Crystal	Space group	Functional	Result
ScRuZn4	F-43m	r2SCAN	states at the Fermi level 0.60 per eV per atom
K$_3$CeY$_2$Se$_6$	C2/m	r²SCAN+rVV10	shear modulus 25.6 GPa; Young's modulus 63.4 GPa; Poisson ratio 0.24; density 4.28 g/cm³; hydrostatic bulk modulus 39.9 GPa; universal anisotropy index 0.62